First-principles data

According to GGA-PBEsol, the (11-20) face of ZnGa4As4S (space group R3m) (7.9 Å thin film) has an E_vac − E_CBM of 4.0 eV.
According to GGA-PBEsol, the (010) surface of Na2TiNi2S4 (space group C2/m) (3.5 Å film) has an E_vac − E_CBM of 4.5 eV.
At the GGA-PBEsol level, the (100) surface of UO3 (space group P212121) (13.0 Å film) shows an E_vac − E_CBM of 5.3 eV.
According to r²SCAN+D3(BJ)-ATM, the (11-20) face of KPtO6I (space group P312) (7.8 Å thin film) has an E_vac − E_CBM of 5.4 eV.
According to WC, the (110) surface of Ga2PBi (space group I-42d) (10.4 Å film) has an E_vac − E_CBM of 4.1 eV.
At the r²SCAN level, the (010) face of Pb3S2Se (space group P21/m) (6.3 Å thin film) shows an E_vac − E_CBM of 3.8 eV.
According to r²SCAN, the (100) face of Mg4ZnSe5 (space group I-4m2) (8.3 Å thin film) has an E_vac − E_CBM of 3.3 eV.
At the TASK level, a sheet of AgSCO3F3 (space group R-3) (1 layer) shows an E_vac − E_CBM of 2.7 eV.
According to r²SCAN, the (100) face of HgGeSe (space group P21/m) (11.8 Å thin film) (remark: doubtful: this method may have relaxed the cell to another structure than the given one) has an E_vac − E_CBM of 4.2 eV.
At the HISS level, the (110) face of triclinic CuWO4 (6.9 Å thin film) (remark: not the ground state; doubtful: this k-mesh is coarse for a metal) shows an E_vac − E_CBM of 4.8 eV.
At the HSE level, the (010) face of Cu2HgGeSTe3 (space group Cm) (4.2 Å thin film) shows an E_vac − E_CBM of 4.3 eV.
At the HSE level, the (100) face of Cs2IrClBr5 (space group I4mm) (11.0 Å thin film) shows an E_vac − E_CBM of 5.9 eV.
According to GGA-PBEsol, the (100) face of TlHF2 (space group I4/mcm) (5.9 Å thin film) has an E_vac − E_CBM of 3.4 eV.
According to HISS, the (001) face of ThCrS3 (space group Pnma) (11.7 Å thin film) (remark: not the ground state; doubtful) has an E_vac − E_CBM of 3.7 eV.
According to r²SCAN, O substituting for F in a sheet of CuF3 (1 in 24) (remark: doubtful) has an E_vac − E_CBM of 8.4 eV.
According to HSE12s, the (010) face of MgHg2SSe2 (space group Cmc21) (3.6 Å thin film) has an E_vac − E_CBM of 3.7 eV.
According to GGA-PBEsol, the (100) face of KTlS (space group P21/m) (11.1 Å thin film) has an E_vac − E_CBM of 1.9 eV.
At the r²SCAN+rVV10 level, the (100) face of Na2PtS2 (space group Cmc21) (3.6 Å thin film) shows an E_vac − E_CBM of 2.8 eV.
At the r²SCAN level, the (010) face of HfSnO4 (space group P2/c) (11.5 Å thin film) shows an E_vac − E_CBM of 4.0 eV.
At the GGA-PBEsol level, the (010) surface of Ge3SSeTe (space group Cm) (7.9 Å film) shows an E_vac − E_CBM of 4.1 eV.
At the rVV10 level, a sheet of Hf3Se4Te2 (space group C2/m) (N = 2 layers) shows an E_vac − E_CBM of 5.0 eV.
At the HSE level, the (11-20) face of Cs5CuBi2 (space group R-3m) (16.1 Å thin film) shows an E_vac − E_CBM of 1.9 eV.
According to LDA+U, the (010) face of Cu2O3 (space group Fdd2) (8.9 Å thin film) has an E_vac − E_CBM of 7.0 eV.
According to HSE, the (11-20) face of NaMgCuF6 (space group P312) (10.3 Å thin film) (remark: doubtful: the run may have ended in a false, metastable or unconverged electronic or spin state) has an E_vac − E_CBM of 6.9 eV.
At the r²SCAN+rVV10 level, the (0001) face of CdO (space group P63/mmc) (11.8 Å thin film) shows an E_vac − E_CBM of 4.8 eV.
According to optB88-vdW, the (110) face of Ca2W2N5 (space group C2/m) (14.0 Å thin film) has an E_vac − E_CBM of 2.1 eV.
According to r²SCAN+D4, a sheet of CaS2C2O6F6 (space group R-3) (1 layer thick) has an E_vac − E_CBM of 1.0 eV.
According to HISS+SOC, the (010) surface of B3PAsSb (space group Cm) (6.8 Å film) has an E_vac − E_CBM of 4.4 eV.
According to r²SCAN+rVV10, a sheet of Sn2PtSe6 (space group C2/m) (2 layers) has an E_vac − E_CBM of 4.8 eV.
At the r²SCAN level, the (100) face of Rb2NiBr5 (space group I4mm) (7.4 Å thin film) shows an E_vac − E_CBM of 5.8 eV.
According to HSE, the (110) surface of Bi3SbS6 (space group Cmc21) (8.5 Å film) has an E_vac − E_CBM of 3.5 eV.
According to HSE, the (11-20) face of LiTl2GaF6 (space group P-3m1) (5.9 Å thin film) has an E_vac − E_CBM of 2.0 eV.